DFT results

r²SCAN+rVV10 predicts that m-Hf0.5Zr0.5O2 (space group P21/c) with substitutional Al at 12.5% and Ce at 6.25% of cation sites plus charge-compensating vacancies at 3.12% of O sites (zero stress, one Hf13Zr13Al4Ce2O62 special quasirandom structure (SQS)) has an ECN(Ce) of 6.3, an average bond length lav of Ce of 2.270 Å, an ECN(O) of 3.2 and an average bond length lav of O of 2.092 Å.
r²SCAN + T-matrix and Boltzmann transport predicts that a substitutional H dopant in cubic diamond (carbon) (defect charge -1, 2S = 2, H in a relaxed off-centre position, n_def = 1×10²⁰ cm⁻³, phonon-carrier scattering not included) (remark: this method missed its lab check on dopants that give free carriers; leaves out scattering by the defect's spin or reorientation) has a phononic thermal conductivity kph at 200 K of 1560 W m⁻¹ K⁻¹, a phononic thermal conductivity kph at 400 K of 583 W m⁻¹ K⁻¹ and a phononic thermal conductivity kph at 600 K of 459 W m⁻¹ K⁻¹.
r²SCAN ΔSCF on r²SCAN+rVV10 geometries predicts that an O atom (bonded to C, and to Al of the surface; accepting an H bond from O) of intact adsorbed acetylacetone (enol) on clean (0001)-oriented α-Al2O3 surface (adsorbate coverage of 0.73 per nm²) (remark: at best metastable, as a reacted form is lower; less sure, as electrons probably drifted into a level that the hole pulls down) has an O 1s BE (vs. E_vac of the adsorbate-free surface, one-point calibration to experiment) of 538.01 eV, a ΔBE(O 1s) vs. the substrate peak of 2.67 eV and a final-state contribution to the O 1s core-level shift relative to the substrate peak of 0.04 eV.
r²SCAN on rescaled PBEsol geometries gives a free-standing 0.74 nm thick (11-20) film of Co in P63/mmc (6 atomic layers) (remark: not checked against measurements) an energy per atom relative to the bulk crystal at 0 K of 0.437 eV per atom and an excess energy per unit nominal surface area at 0 K of 2.45 J/m2.
rev-vdW-DF2 predicts that an adlayer of (CH3)3CN on Si-terminated tetragonal WSi2(112) (1.24 nm² cell) (remark: the surface itself rearranges; may be far too high, as forms that rebuild the surface were set aside) has an electron work function at a surface coverage of 4.8 nm⁻² of 3.60 eV and an adsorbate Bader charge, averaged over the adlayer, at 4.8 adsorbates/nm² of -1.39 e.
r²SCAN predicts that Co interstitial migration in cubic diindium trioxide (path: the lowest for long-range travel, charge +2) (remark: a rival form or path lies close; the supercell may bias an open shell's anisotropy; not checked against measurements) has a ΔP_min, lowest principal value of the transition-state elastic dipole tensor less the orientational average of the ground-state one (P > 0 for expansion) of -0.5 eV, a middle eigenvalue of ΔP = P_saddle − ⟨P_ground state⟩, with ⟨ ⟩ the average over orientations (positive for lattice expansion) of 8.8 eV and a highest principal value of the activation elastic dipole tensor (saddle point minus orientation-averaged ground state, positive for expansion) of 10.6 eV.
r²SCAN gives H_i defect in amorphous In-Ga-Zn oxide, cation ratio In:Ga:Zn = 1:2:1 (EF at CBM, ½H2 as reference state, 171-atom structure no. 5) (remark: a learned potential made the glass; not checked against measurements; includes a lasting rearrangement of the glass) a minimum formation energy across sites in the -1 charge state (O–H configuration with two electrons trapped nearby) of -0.28 eV.
ωB97M-V/SMD//B3LYP-D4 predicts that the first transition state of Si-O bond breaking in the wet etching of SiO2 by aqueous OH⁻ (cluster model Si(OH)2F-OSi(OH)3) (1 further explicit water, etchant at 1 mol/L, associative path; at this point: Si-O forms and H transfer) has a Wiberg bond order between the central Si and the leaving O of 0.72, an intrinsic atomic orbital partial charge on the central silicon atom of 1.95 e, an IAO-derived partial atomic charge on the O being displaced of -1.03 e and a Wiberg bond order of the Si–O bond being formed of 0.24.
ωB97M-V//ωB97X-D3(BJ) predicts that the gas-phase dissociation SiOCl(OH) → SiCl(OH) + O (remark: not checked against measurements) has an energy required to break the bond at T = 0 K of 5.42 eV.
r²SCAN on HSE06 geometries predicts that P substituting for N complexed with a N vacancy defect in wurtzite gallium mononitride (charge 0, spin 1/2, about Cs symmetry, nucleus: N with 4 Ga at 1.93 to 1.97 Å, 4.69 Å from the atom with the most spin) (remark: in a test radical the isotropic part was over 25% off the all-electron value) has a ¹⁴N isotropic hyperfine coupling constant of 31.5 MHz and a dipolar hyperfine coupling T of ¹⁴N (A∥ = A_iso + 2T) of 3.79 MHz.
HSE06 on r²SCAN+rVV10 geometries predicts that wurtzite GaN containing 8.33 at.% lutetium relative to total cations ((0001) epitaxial film, -2% biaxial strain, alloy modeled by one Ga44Lu4N48 SQS) (remark: this method missed its lab check) has a calculated bandgap energy (counting any defect levels) of 3.39 eV.
r²SCAN+rVV10 gives interstitial Ti in wurtzite CdS in P63mc (remark: the spin is unsure; a lower state may be missing) an unpaired electron count at charge +3 of 1, an unpaired electron count at charge +2 of 2, an unpaired electron count at charge +1 of 3, an on-site magnetic moment of Ti in the +3 charge state, integrated over the PAW sphere of 0.93 μB, an on-site magnetic moment of Ti in the +2 charge state, integrated over the PAW sphere of 1.61 μB and an on-site magnetic moment of Ti in the +1 charge state, integrated over the PAW sphere of 1.85 μB.
rev-vdW-DF2 predicts that an ordered monolayer of the carboxylic acid C13H26O2 (R-COOH → RCOO* + H*, R = dodecyl, H* on a surface anion) on bare monoclinic HfO2(001) substrate (2.53 molecules per square nanometre, with 2 in the computational cell) (remark: includes a rearrangement of the surface) has a count of tail torsion angles in the gauche state of 0 per cell, a mean number of surface anchoring bonds of 2 per molecule and an average O(molecule)–Hf(surface) bond distance of 2.17 Å.
harmonic transition-state theory on r²SCAN+rVV10//rev-vdW-DF2 gives the reaction SiHCl* → SiCl* + H* on Ni/Si-terminated NiSi(010) (axes b < a < c) (remark: the same calculation in rev-vdW-DF2 missed its lab check on barriers; the saddle has no imaginary mode on a rigid slab) a log10 k_fwd (s⁻¹) at 200 °C of 8.6, a log10 k_fwd (s⁻¹) at 300 °C of 9.3, a log10 k_fwd (s⁻¹) at 400 °C of 9.9 and a log10 of the reverse reaction rate per site in s⁻¹ at unit coverages and 300 °C of 6.8.
PBEsol predicts that polar o-ZrO2 with 3.12% of the cations replaced by Zn and 1.56% of the O sites left vacant as compensation ((001) film with εxx = εyy = 0% in the film plane, one quasirandom Zr31ZnO63 supercell, monodomain, index 1 for the long axis, index 3 for the polarization direction relative to fluorite) (remark: not checked against measurements) has an e33 of -1.42 C/m2, an e31 of -1.51 C/m2, an e32 of -1.81 C/m2, an e15 of -0.22 C/m2 and an e24 of 0.73 C/m2.
PBE0-D3(BJ)//ωB97X-D3(BJ) gives the removal of one oxygen atom from an isolated IrO2(OH) molecule to leave IrO(OH) (remark: not checked against measurements) an energy required to break the bond at T = 0 K of 4.50 eV.
ωB97X-D3(BJ) gives the gas-phase ligand exchange MoF6 + AlH(CH3)2 → MoHF5 + Al(CH3)2F a Mo-H bond length in the first product (bond formed by the reaction) of 1.65 Å, a Mo–H Mayer bond order in the first product (new bond) of 0.92, a Hirshfeld partial charge on the Mo atom of the first product of 1.06 e, a new Al–F bond length in the second product of 1.67 Å, an Al-F Mayer BO (bond formed, product 2) of 1.06 and a q(Al) (Hirshfeld, second product) of 0.65 e.
LC-ωPBE-D3(BJ)/SMD//B3LYP-D4 predicts that the reaction H2O + SiF(OH)2(OSiF3) → SiF3(OH) + SiF(OH)3 in aqueous solution (solutes in molecular (undissociated) form, 1 M in pure water, implicit solvation only) (remark: checked against only a few measurements) has a ΔrG(25 °C) of -2.7 kJ/mol.
BEEF-vdW on rescaled rev-vdW-DF2 geometries predicts that B in place of one Ir atom 4.4 Å below the Ir(111) surface (B relaxes off the site) (remark: the same calculation in rev-vdW-DF2 missed its lab check on pure metals) has an E_subst for B replacing Ir, with μ(B) = E(BH3, gas) − (3/2)E(H2, gas) and μ(Ir) = E(solid Ir) per atom of 0.78 eV.
PBEsol on HSE06 geometries gives a substitutional B dopant complexed with a Fe interstitial in diamond cubic elemental silicon (charge 0, spin 3/2, about C3v symmetry, nucleus: Si with 4 Si at 2.36 to 2.47 Å and 1 Fe at 2.41 Å, 2.41 Å from the atom with the most spin, mean of 3 alike) a local spin population from Voronoi analysis of 0.087 electrons.
HSE06 on r²SCAN geometries predicts that an O atom (bonded to 1 In and 2 Ga; to 1 In and 3 Ga without the defect; 2.02 Å from the defect) at an O vacancy (charge 0; the missing O was bonded to 2 Ga and 1 Zn; nearest metals Ga at 1.3 Å, Zn at 1.9 Å, Ga at 2.5 Å, Ga at 3.1 Å and Zn at 3.4 Å) in amorphous InGaZnO4 (remark: such values missed their lab check; a learned potential made the glass) has a ¹⁷O quadrupole coupling C_Q (eQV_zz/h) of 3.20 MHz.
r²SCAN+rVV10//rev-vdW-DF2 gives the reaction MoCp(CO)2(NO)* + O* → MoCp(CO)(NO)* + CO2* on Mo(110) (remark: this method puts whole depositions too far uphill) a reaction energy at infinite separation of the adsorbed species of 1.43 eV.
r²SCAN predicts that Mg-Si co-doped wurtzite Al0.75Sc0.25N with 8.33% Mg and 8.33% Si on the cation sites (zero stress, one Al28Sc12Si4Mg4N48 special quasirandom structure (SQS)) (remark: the same calculation in r2SCAN+rVV10 missed its lab check) has an ion-clamped dielectric constant perpendicular to c of 4.79 and an ε∞ (E ∥ c) of 5.03.
PBEsol ΔSCF on HSE06 geometries predicts that a Zr atom (bonded to 7 O at 2.06 to 2.34 Å; 4.1 Å into the orthorhombic Hf0.5Zr0.5O2 from the interface) in a stack of o-phase Hf0.5Zr0.5O2(100) on an amorphous Al2O3 layer (remark: atoms' shifts narrowly missed their lab check; one small model of the interface; the alloy is an ordered stand-in) has a Zr 3d XPS chemical shift referenced to the mean line in the interior of the orthorhombic Hf0.5Zr0.5O2 of 0.16 eV, an initial-state part of the Zr 3d shift (relative to the mean line inside the orthorhombic Hf0.5Zr0.5O2) of 0.16 eV and a final-state (screening) part of the Zr 3d shift (relative to the mean line inside the orthorhombic Hf0.5Zr0.5O2) of 0.00 eV.
ωB97M-V/SMD//B3LYP-D4 gives the second intermediate in the aqueous cleavage of the Zr-O bond of Zr(OH)3-OZr(OH)3 (a cluster model of ZrO2) by HF2⁻ with NH4⁺ (3 further explicit waters, etchant at 1 mol/L, its parts already together, a path on which the metal first binds the new group; at this point: with the bond whole and a new group other than water on the metal) a Wiberg bond order between the central Zr and the leaving O of 0.50, an intrinsic atomic orbital partial charge on the central zirconium atom of 1.76 e, an IAO-derived partial atomic charge on the O being displaced of -0.84 e and a WBI of the newly formed Zr–F bond of 0.66.
HSE06 on r²SCAN+rVV10 geometries predicts that Pca2₁ ZrO2 (coherent (nucleation-free) switching with polar-spacer role reversal, (111) film, -3% biaxial strain) (remark: not checked against measurements; the path passes a structure below both polar states) has a barrier height for polarization switching of 14.7 meV per formula unit.
ωB97M-V//ωB97X-D3(BJ) predicts that the gas-phase reaction RuO4 + Si(NH2)4 → RuO3(NHSi(NH2)3)(OH) (second reactant: a molecular model of an amino group; surface modeled: silicon nitride) (remark: spin-contaminated) has a κ_Eck at 100 °C for the highest-lying TS of 4.4, a κ_Eck at 200 °C for the highest-lying TS of 2.4, a κ_Eck at 300 °C for the highest-lying TS of 1.8 and a κ_Eck at 400 °C for the highest-lying TS of 1.5.
r²SCAN gives a Zn atom (bonded to 4 O at 1.91 to 2.06 Å) (the lower in coupling of 2 such) in amorphous Ga-Zn oxide (Ga:Zn = 1:5) (defect-free, quenched sample 2) (remark: such values missed their lab check; a learned potential made the glass) a ⁶⁷Zn quadrupole coupling C_Q (eQV_zz/h) of -25.2 MHz and an asymmetry parameter η of the electric field gradient tensor of 0.49.
r²SCAN predicts that C substituting for O complexed with a Ga interstitial in monoclinic gallium sesquioxide (charge +1, on the Ga site with 4 O at 1.84 to 1.87 Å and the O site with 3 Ga at 1.84 to 1.94 Å, atom: C with 4 Ga at 1.82 to 1.94 Å, part of the defect) has a net Bader charge on C in the ground state of -1.52 e.
r²SCAN gives polar orthorhombic (Pca21) ZrO2 with Mg on 9.38% of the cation sites and compensating vacancies on 4.69% of the O sites (stress-free, one quasi-random Zr29Mg3O61 cell, single domain, axis 1 the long one and 3 along the polarization as counted from fluorite) (remark: not checked against measurements; a more distorted form of the stress-free polar phase is lower) an elastic stiffness coefficient c44 (Voigt notation) of 62 GPa, an elastic stiffness coefficient c55 (Voigt notation) of 63 GPa and an elastic stiffness coefficient c66 (Voigt notation) of 78 GPa.
PBEsol on HSE06 geometries predicts that the model's only O atom bonded to three In and one Ga in the amorphous In3GaZn2O8 in a stack of amorphous Al2O3 film on amorphous In3GaZn2O8 (remark: atoms' shifts narrowly missed their lab check; one small model of the interface) has an O 1s binding energy shift in the initial-state approximation, relative to the average binding energy in the interior of the amorphous In3GaZn2O8 of -0.08 eV.
harmonic transition-state theory on r²SCAN+rVV10//rev-vdW-DF2 gives the reaction Co(cyclo[CCHCHCHCH])* → Co* + cyclo[CCHCHCHCH]* on Si-terminated CoSi2(111) (remark: the same calculation in rev-vdW-DF2 missed its lab check on barriers; no saddle was found on the path) a log10 k_fwd (s⁻¹) at 200 °C of 3.7, a log10 k_fwd (s⁻¹) at 300 °C of 5.6, a log10 k_fwd (s⁻¹) at 400 °C of 7.0 and a log10 of the reverse reaction rate per site in s⁻¹ at unit coverages and 300 °C of 7.9.